Calculated properties

| formula | system | theory | remark | shortest bond from adsorbate Cl to surface Ta [Å] | largest change in Si-Cl bond length on adsorption [Å] |
|---|---|---|---|---|---|
| chlorotrimethylsilane on the bare TaC(100) surface | coverage 0.78 per nm², intact | r2SCAN+rVV10 | at best metastable, as a reacted form is lower in r2SCAN+rVV10 | 2.81 | 0.038 |